YSc<sub>2</sub>Hf<sub>3</sub>C<sub>6</sub> in C2/m by HSE06 (remark: doubtful: it includes the strain energy of another functional's geometry) -> energy of formation -0.59 eV per atom
Na<sub>3</sub>PS<sub>4</sub> (sodium tetrathiophosphate) in Pmn2<sub>1</sub> by PBEsol -> energy of formation -0.85 eV per atom